Computed values

With TASK, we obtain for Cu2GeS3 (Imm2) a density of states within about 0.4 eV of the Fermi energy of 0.074 states/eV per atom.
With rev-vdW-DF2, we obtain for a neutral B interstitial in Sr2RuRhSi2 (P-4m2) (24-atom cell) a density of states within about 0.4 eV of the Fermi energy of 0.451 states/eV per atom.